Simulation summary

Compound, Space group, Method, Density [g/cm³], Energy above competing phases [meV/atom], Cohesive energy [eV/atom]
Sr2YNbO6, P21/c, r2SCAN meta-GGA, 5.34, -34, 6.51
Zn2Sb2O7, #227, r2SCAN meta-GGA, 6.34, 139, 4.01